Calculated properties

Within ωB97M-V//ωB97X-D3(BJ), gaseous Ir(CO)3(NO) (name: tricarbonyl(nitrosyl)iridium) is found to have a N 2p character of the excess-electron orbital in the relaxed anion of 39 %, an O 2p character of the excess-electron orbital in the relaxed anion of 31 %, a C 2p character of the excess-electron orbital in the relaxed anion of 14 %, an Ir 5d character of the excess-electron orbital in the relaxed anion of 9 %, an excess-electron MO fraction outside the free atoms' occupied AO shells (optimized anion) of 5 % and a r_rms of the extra electron's orbital in the relaxed anion of 2.0 angstrom.